DFT results

Within r2SCAN+rVV10, a sheet of FeBr2 (bilayer, one layer rotated by 180°, Br directly above Br) is found to have a work function of 5.25 eV.
Within PBEsol, a sheet of HgGeSe2 (two layers, turned 180°, Se over a hollow) (remark: doubtful) is found to have a work function of 5.67 eV.
Within PBE+D3(BJ), a sheet of TaSe2 is found to have a work function of 5.36 eV.
Within rVV10, a sheet of C (two stacked monolayers, same orientation, carbon over hollow sites) (remark: doubtful) is found to have a work function of 4.34 eV.
Within LDA, a sheet of YInCl2 (two layers, turned 180°, Cl over In) (remark: doubtful) is found to have a work function of 4.81 eV.
Within PBE+D3(BJ), a sheet of ZnAl2S4 (remark: doubtful) is found to have a work function of 3.25 eV.
Within LDA, a sheet of CoTe2 is found to have a work function of 5.09 eV.
A sheet of Bi3N4 (double layer, interlayer rotation 180°, N at the Bi top site) was studied in LDA, where its work function equals 6.48 eV.
A sheet of IrO2 (two layers, parallel, O over O) was studied in PBEsol, where its work function equals 6.42 eV.
A sheet of VAsBr (two stacked monolayers, same orientation, arsenic over hollow sites) was studied in LDA (remark: doubtful), where its work function equals 4.42 eV.
A sheet of SbGaSe2Te (2L, parallel, top-layer Se over bottom-layer Te) was studied in PBEsol+D3 (remark: doubtful), where its work function equals 4.12 eV.
A sheet of TaS2 (two layers, parallel, S over Ta) was studied in rev-vdW-DF2, where its work function equals 5.29 eV.
A sheet of GeBiSbS4 (2L, parallel, top-layer S over bottom-layer Ge) was studied in rev-vdW-DF2 (remark: doubtful), where its work function equals 6.27 eV.
Within HSE06, a sheet of BSb (two layers, turned 180°, Sb over Sb) (remark: doubtful) is found to have a work function of 4.31 eV.
A sheet of Cd2AsBr (double layer, interlayer rotation 180°, Cd at the Br top site) was studied in LDA (remark: doubtful), where its work function equals 4.80 eV.
A sheet of SnSeTe (2L, parallel, top-layer Te over bottom-layer Se) was studied in LDA (remark: doubtful), where its work function equals 5.32 eV.
A sheet of GaSb (bilayer, one layer rotated by 180°, Sb directly above Sb) was studied in LDA, where its work function equals 4.47 eV.
A sheet of GeSb2Se4 (two layers, turned 180°, Se over a deeper Se) was studied in rev-vdW-DF2 (remark: doubtful), where its work function equals 4.68 eV.
Within PBE+D3(BJ), a sheet of MnS2 (bilayer, one layer rotated by 180°, S directly above S) is found to have a work function of 5.69 eV.
A sheet of VTeSe (2L, parallel, top-layer Se over bottom-layer Te) was studied in vdW-DF (remark: doubtful), where its work function equals 4.80 eV.
Within PBE+D3(BJ), a sheet of ScSbSe2Te (double layer, interlayer rotation 180°, Te at the Se top site) (remark: doubtful) is found to have a work function of 3.92 eV.
Within PBE+D3(BJ), a sheet of InBiPBr (double layer, interlayer rotation 180°, Bi at the In top site) (remark: doubtful) is found to have a work function of 5.03 eV.
A sheet of AuInSe2 was studied in r2SCAN+D3(BJ) (remark: doubtful), where its work function equals 4.44 eV.
Within PBE+D3(BJ), a sheet of HfSTe (bilayer, one layer rotated by 180°, Te directly above Te) is found to have a work function of 4.80 eV.
Within optB86b-vdW, a sheet of SnSTe (two layers, parallel, Te over Sn) (remark: doubtful) is found to have a work function of 5.70 eV.
Within PW91, a sheet of VTe2 is found to have a work function of 4.56 eV.
A sheet of VS2 (bilayer, parallel stacking, S above subsurface S) was studied in PBE+D3(BJ), where its work function equals 5.51 eV.
A sheet of MoSTe (two layers, turned 180°, Te over Mo) was studied in LDA (remark: doubtful), where its work function equals 5.91 eV.
Within r2SCAN, a sheet of NbS2 (two layers, parallel, S over a deeper S) is found to have a work function of 5.50 eV.
A sheet of PbGeSe2Te (2L, parallel, top-layer Se over bottom-layer Pb) was studied in rVV10 (remark: doubtful), where its work function equals 5.84 eV.
Within LDA, a sheet of GeSb2S4 (two layers, turned 180°, S over S) (remark: doubtful) is found to have a work function of 6.23 eV.
A sheet of GeBiSbSe4 (2L, θ = 180°, Se aligned over a deeper Se atom) was studied in rSCAN (remark: doubtful), where its work function equals 4.84 eV.